DFT results

Task: estimate the DFT-PBEsol result for neutral Si_N in willemite-II trisilicon tetranitride (cell size N_atoms = 28).
Answer: net spin moment of the cell 1 μB and largest spin moment on one atom 0.233 μB

Task: estimate the RPBE result for Mg substituting for La in AuLaO2 (space group P63/mmc) (1 in 8) (remark: doubtful: a missing or small moment may come from starting with too little spin, or none).
Answer: net spin moment of the cell 0.000 μB and largest spin moment on one atom 0.000 μB

Task: estimate the DFT-r2SCAN result for neutral Va_F (site 4 of 4) in Mg3CdF8 (space group P2/m, #10) (cell size N_atoms = 24) (remark: doubtful).
Answer: net spin moment of the cell 0.124 μB and largest spin moment on one atom 0.024 μB

Task: estimate the DFT-r2SCAN result for neutral Va_Fe in FeCoNi (space group Imm2, #44) (cell size N_atoms = 27) (remark: doubtful).
Answer: net spin moment of the cell 43.56 μB